Calculated properties

r²SCAN gives a Zn atom (bonded to 4 O; 2.55 Å from the defect) at interstitial H (charge +1; as a hydroxyl; nearest metals Zn at 2.3 Å, Zn at 2.6 Å, In at 2.6 Å, In at 2.6 Å and Ga at 2.8 Å) in amorphous indium gallium zinc oxide with an atomic ratio of In:Ga:Zn = 5:1:3 (remark: not checked against measurements; a learned potential made the glass; without the cell's charged background, about 0.2 eV higher per unit of positive charge; with the core hole its sign may differ) an initial-state Zn 1s binding-energy shift (relative to its element's mean in the defect-free film) of -0.01 eV and an initial-state Zn 1s binding-energy shift (relative to the same atom without the defect) of -0.04 eV.

r²SCAN+rVV10 predicts that a free-standing (110) film of 8 cation layers cut from monoclinic (P21/c) ZrO2 (with 3 × (O replaced by NH) on each face per 39 Å² cell) (remark: not checked against measurements) has a mean bond length of NH bound to 3 cations (at the surface) of 2.23 Å, a mean Bader charge of NH bound to 3 cations (at the surface) of -1.22 e, a mean bond length of NH2 bound to 2 cations (at the surface) of 2.33 Å, a mean Bader charge of NH2 bound to 2 cations (at the surface) of -0.66 e, a mean bond length of O bound to 3 cations (at the surface) of 2.14 Å and a mean Bader charge of O bound to 3 cations (at the surface) of -1.34 e.